DFT results

| compound | case | method | remark | harmonic wavenumber [cm-1] |
|---|---|---|---|---|
| hydroxylated (101) face of α-cristobalite SiO2 with 4.9 OH nm⁻² present as single silanols | band of the symmetric In-O stretch of OH bonded to In (mixed with the bend of OH bonded to In and Si; one mode per cell) at the reacting site before the step In-O-H* + HfCl4 → In-O-HfCl3* + HCl (earlier: InMe3 binds at O-H and loses Me as CH4, then H2O replaces the grafted group's Me with OH, releasing CH4 (twice)), slab model with a cell area of 1.6 nm² | r2SCAN+rVV10 | such values missed their lab check in r2SCAN+rVV10; less sure, as it couples to atoms that were held | 535 |